K4NiPdS4 (C2/m) by DFT-HSE06 => S-site bond length averaged over the 2 nearest neighbours 2.309 angstrom
C₆H₁₈Si₂S (C2/c) by HSE06+D3 => S-site bond length averaged over the 2 nearest neighbours 2.156 angstrom
SnS2 (P21/c) by HSE06+D3 => S-site bond length averaged over the 2 nearest neighbours 2.403 angstrom
C12H10S2 (P21/c) by HSE06+D3 => S-site bond length averaged over the 2 nearest neighbours 1.763 angstrom
C₇H₄BrNS (P2₁) by HSE06+D3 => S-site bond length averaged over the 2 nearest neighbours 1.639 angstrom
NbSBr₂ (C2) by HSE06+D3 => S-site bond length averaged over the 2 nearest neighbours 2.463 angstrom